DFT-r2SCAN gives cubic AlIn3As4 (P-43m, cubic) a calculated energy gap of 0.70 eV.
DFT-PBE predicts that rhombohedral Li2HfWO6 (R3, rhombohedral) (shear strain of +1.5% between the [0001] and [1-100] directions) has a hole effective mass m_h* harmonically averaged over directions of 2.381 mₑ, a ΔE vs. the undeformed cell of 0.675 meV per atom and a tangential stress of 1.315 GPa.
r2SCAN+SOC predicts that rhombohedral SnBiSbTe4 (R3m, rhombohedral) (remark: doubtful: it includes the strain energy of another functional's geometry) has a formation enthalpy of -0.05 eV per atom.
DFT-r2SCAN gives monoclinic Bi2RuFeO6 (C2/m, monoclinic) a net spin moment of 0.59 Bohr magnetons per atom.
revPBE predicts that TiTaSiGe (Cm) (+5.4% shear strain between [001] and [010]) has a density of states within about 0.2 eV of the Fermi energy of 0.497 states/eV per atom, a ⟨v_F⟩ of 4.319 10⁵ m/s, a ΔE vs. the undeformed cell of 7.803 meV per atom and a tangential stress of 2.817 GPa.
DFT-PBE predicts that tetragonal Sr3HfTi2O9 (P4/mmm, tetragonal) (shear strain of +4.5% between the [100] and [001] directions) (remark: doubtful: the cell may not be fully relaxed) has a ΔE vs. the undeformed cell of 7.828 meV per atom.
r2SCAN+D3(BJ) predicts that hexagonal ZrBr3 (P6_3/mcm, hexagonal) (+2.4% (11-20) biaxial strain, out-of-plane dimension fixed) has a ⟨d_NN⟩ of 2.704 angstrom, a smallest first-neighbour distance of zirconium of 2.703 angstrom and a distance from zirconium to the furthest atom in its first coordination sphere of 2.705 angstrom.
PET-OMAD-S (machine-learned potential) predicts that Sc7GaN8 (P-6m2) has a cell volume per atom of 12.9 Å³/atom.
DFT-PBEsol gives rhombohedral Si5C3Ge2 (R3m, rhombohedral) (remark: doubtful: the k-mesh, or the interpolation on it, may be too coarse) a density of states within about 0.2 eV of the Fermi energy of 0.210 states/eV per atom.
DFT-r2SCAN gives monoclinic Ge8S3Se5 (C2/m, monoclinic) a cell volume per atom of 21.2 Å³/atom.
PBE+D3(BJ) gives trigonal Mo2S2SeTe (P3m1, trigonal) a cell parameter a of 3.258 angstrom, a lattice constant c of 12.61 angstrom, a mass density of 6.624 g/cm^3, a ⟨d_NN⟩ of 2.499 angstrom, a smallest first-neighbour distance of tellurium of 2.691 angstrom and a distance from tellurium to the furthest atom in its first coordination sphere of 2.691 angstrom.
DFT-PBEsol predicts that cubic AlGa3P4 (P-43m, cubic) (remark: without LO-TO splitting) has a top zone-centre optical mode of 430 cm⁻¹.
PBE+D3(BJ) predicts that trigonal CdHgZnSe3 (P3m1, trigonal) (at the lattice parameters of CdHgZnS3) has a calculated E_g (direct) of 0.388 eV.
DFT-PBE gives rhombohedral Al2CS (R3m, rhombohedral) (remark: without LO-TO splitting) a top zone-centre optical mode of 718 cm⁻¹.
PW91 gives orthorhombic VCr3B3C (Amm2, orthorhombic) a density of states within about 0.2 eV of the Fermi energy of 0.658 states/eV per atom.
DFT (LDA) gives trigonal Cu2GaAlO4 (P-3m1, trigonal) a m_e* of 0.55 mₑ.
DFT-r2SCAN predicts that rhombohedral CsBiF4 (R-3m, rhombohedral) has a hole effective mass m_h* harmonically averaged over directions of 1.911 mₑ.
DFT-PBE predicts that orthorhombic Cr3PtAsP (Pmc2_1, orthorhombic) has a cell volume per atom of 14.3 Å³/atom.
DFT-r2SCAN predicts that orthorhombic ScPb2TaO6 (Amm2, orthorhombic) (remark: doubtful) has a m_e* of 0.83 mₑ.
DFT-PBE gives cubic NbN (Fm-3m, cubic) (remark: without LO-TO splitting) a top zone-centre optical mode of 375 cm⁻¹.
DFT-PBE gives Nb2Cu (P4/mmm) (on the lattice of Ga2Cu) a density of states within about 0.2 eV of the Fermi energy of 0.741 states/eV per atom and a ⟨v_F⟩ of 4.265 10⁵ m/s.
DFT-PBE gives tetragonal In2GaAlSb4 (P-4m2, tetragonal) a C44 of 29.23 GPa, an isotropic Poisson ratio (VRH) of 0.266, an estimated Vickers hardness (empirical correlation) of 3.445 GPa, a longitudinal sound speed in the polycrystalline material of 3.753 km/s, a v_t (polycrystal) of 2.119 km/s and an elastic Debye temperature θ_D of 218.3 K.
HSEsol gives a two-dimensional structure of Zr2S3Se an electron affinity χ of 5.14 eV.
DFT (LDA) gives trigonal Hf8Al2C3N3 (P3m1, trigonal) (remark: doubtful: it includes the strain energy of another functional's geometry) a formation enthalpy of -1.31 eV per atom.